Simulation summary

Crystal, Space group, Functional, Calculated VBM–CBM gap [eV]
K2PbSTe, P21/m, GW (G0W0@HSE06), 2.25